RbLa2Te3 (P6_3/mmc, #194) by r2SCAN+rVV10 => G 19 GPa, Young's modulus (Y) 48 GPa
(VO)2P2O7 (Pbcn) by DFT-r2SCAN => G 65 GPa, Young's modulus (Y) 150 GPa
LaIn5(BO3)6 (P-3) by DFT-r2SCAN => G 65 GPa, Young's modulus (Y) 173 GPa
Mo36N19 (Cm, #8) by DFT-r2SCAN => G 145 GPa, Young's modulus (Y) 378 GPa
BeB2O4 (Cc, #9) by DFT-r2SCAN => G 175 GPa, Young's modulus (Y) 424 GPa
BaSrMn2O5 (Pbam, #55) by r2SCAN+U => G 76 GPa, Young's modulus (Y) 189 GPa
LaRh6GeAs3 (P-6m2, #187) by DFT-r2SCAN => G 65 GPa, Young's modulus (Y) 176 GPa
Y3Pt5Se (P4/nmm) by DFT-r2SCAN => G 58 GPa, Young's modulus (Y) 150 GPa
Cu2MgGeTe4 (I-42m, #121) by r2SCAN+rVV10 => G 21 GPa, Young's modulus (Y) 56 GPa
InZr6Sn16RuO48 (P-31m, #162) by DFT-r2SCAN => G 99 GPa, Young's modulus (Y) 254 GPa
Li2ZrN2 (P-3m1) by DFT-r2SCAN => G 122 GPa, Young's modulus (Y) 285 GPa
NiRu2Al3 (Pmma, #51) by DFT-r2SCAN => G 126 GPa, Young's modulus (Y) 313 GPa
CdIn2GeN4 (I-42m, #121) by r2SCAN+rVV10 => G 62 GPa, Young's modulus (Y) 164 GPa
bismuth indate (Pna2_1, #33) by DFT-r2SCAN => G 48 GPa, Young's modulus (Y) 126 GPa
Mg2Tc3Ge (P6_3/mmc, #194) by DFT-PBEsol => G 56 GPa, Young's modulus (Y) 150 GPa
Tm3Bi13O24 (R3) by DFT-r2SCAN => G 33 GPa, Young's modulus (Y) 82 GPa